Calculations on the Rh_Ge defect in diamond-cubic germanium (spin magnetic moments of 1 and 0 μB in charge states 0 and -1, respectively) with DD-r2SCAN (remark: such values missed their lab check) yield a structural relaxation energy of the q = 0 state from the atomic positions of the q = -1 state of 0.16 eV, a Huang–Rhys factor on the q = 0 potential energy surface, starting from the q = -1 structure of 19, an effective vibrational energy ħΩ of the charge 0 state along the 0/-1 configuration coordinate of 9 meV, a structural relaxation energy of the q = -1 state from the atomic positions of the q = 0 state of 0.16 eV, a Huang–Rhys factor on the q = -1 potential energy surface, starting from the q = 0 structure of 14 and an effective vibrational energy ħΩ of the charge -1 state along the 0/-1 configuration coordinate of 11 meV.